First-principles data

crystal  symmetry  method  remark  highest Γ-point phonon frequency [cm-1]
Pt4S5Se3  Pm  r2SCAN+D3(BJ)  without LO-TO splitting  344